Simulation summary

## Sn6MgCa (P4/mmm), tin-119 Mössbauer spectra
r2SCAN results
mean IS (vs. CaSnO3 or SnO2): 2.68 mm/s

## Sn2Pt2La (P21/m), tin-119 Mössbauer spectra
r2SCAN results
mean IS (vs. CaSnO3 or SnO2): 1.61 mm/s

## Sn3Pt2NiYGd2 (Amm2), tin-119 Mössbauer spectra
r2SCAN results
mean IS (vs. CaSnO3 or SnO2): 1.70 mm/s

## Sn7Ir5 (I4mm), tin-119 Mössbauer spectra
r2SCAN results
mean IS (vs. CaSnO3 or SnO2): 1.65 mm/s

## SnGaKS4 (P-1), tin-119 Mössbauer spectra
r2SCAN+rVV10 results
mean IS (vs. CaSnO3 or SnO2): 1.36 mm/s

## Sn3Se2S2 (C2/m), tin-119 Mössbauer spectra
r2SCAN+rVV10 results
mean IS (vs. CaSnO3 or SnO2): 2.74 mm/s

## Sn4IrRh2 (C2/m), tin-119 Mössbauer spectra
r2SCAN results
mean IS (vs. CaSnO3 or SnO2): 1.92 mm/s

## Sn5Ag (Cmmm), tin-119 Mössbauer spectra
r2SCAN results
mean IS (vs. CaSnO3 or SnO2): 2.83 mm/s

## Sn4PtPd2 (R-3m), tin-119 Mössbauer spectra
r2SCAN results
mean IS (vs. CaSnO3 or SnO2): 2.02 mm/s

## BiSn2Au3 (P21/m), tin-119 Mössbauer spectra
r2SCAN results
mean IS (vs. CaSnO3 or SnO2): 2.38 mm/s

## Sn4Se3S2 (C2/m), tin-119 Mössbauer spectra
r2SCAN+rVV10 results
mean IS (vs. CaSnO3 or SnO2): 3.11 mm/s

## Sn3ZnRh4La2 (P-4m2), tin-119 Mössbauer spectra
r2SCAN results
mean IS (vs. CaSnO3 or SnO2): 1.68 mm/s

## Mn3FeSn2P6O24 (P1), tin-119 Mössbauer spectra
r2SCAN results
mean IS (vs. CaSnO3 or SnO2): 0.01 mm/s

## Sn2ZnRhSr (P4/nmm), tin-119 Mössbauer spectra
r2SCAN results
mean IS (vs. CaSnO3 or SnO2): 1.81 mm/s

## Sn6AsSe3S2 (C2/m), tin-119 Mössbauer spectra
r2SCAN+rVV10 results
mean IS (vs. CaSnO3 or SnO2): 3.47 mm/s

## La4Pd2Sn5 (C2/m), 119Sn Mössbauer spectrum
r2SCAN results
mean IS (vs. CaSnO3 or SnO2): 1.94 mm/s